## Hf3Pt5 (space group Pbam)
HSE06 results
remark: doubtful: the average over energy may be far from the value at the Fermi level itself, and can even change the other way
mean density of states in a window of roughly ±0.4 eV centred on EF: 0.358 states/eV per atom

## Sb8SeS5Te6 (space group Pm)
HSE06+D3(BJ) results
calculated direct band gap: 0.415 eV

## LiCoN (space group Pmn21)
WC results
calculated band gap: 0.00 eV

## CdCr2VO6 (space group R3), +3% uniaxial deformation along [11-20]
PBEsol results
mean density of states in a window of roughly ±0.2 eV centred on EF: 0.478 states/eV per atom
electron spin polarization in an energy window around EF: 99.99 %
maximum site-projected spin moment: 2.492 μB
strain energy Es: 5.687 meV/atom
longitudinal stress in uniaxial tension (+) or compression (−): 6.059 GPa

## C13H12N2O2 (space group P-1), ε_biax = +2.4% in the (001) plane
HSE06+D3 results
strain perpendicular to the (001) plane: -2.228 %

## RbCuMnTe2 (space group I-4m2)
PBEsol results
maximum site-projected spin moment: 4.074 μB

## BeHg2Te2Se (space group Cm)
r²SCAN results
remark: without LO-TO splitting
maximum zone-center phonon frequency (no LO-TO splitting): 472 cm^-1

## Ni7Ge (space group Fm-3m)
SevenNet-l3i5 (machine-learned potential) results
cell volume per atom: 11.1 Å³ per atom